Within r²SCAN+rVV10, scandium tin telluride (Sc2SnTe4) (#166) is found to have a bulk modulus B of 32 GPa.
zinc-blende silicon carbide was studied in perturbation theory for phonon-assisted absorption (PBEsol, moved to HSE06's band edges), where its coefficient of phonon-mediated optical absorption at 10 K for a photon energy 0.2 eV above the energy gap equals 5 per cm and its phonon-assisted α for ħω just above Eg equals 7 per cm.